Q: What does SevenNet-0 (machine-learned potential) give for FeMnNi6 (Cmmm)?
A: The V/N is 11.2 Å³/atom.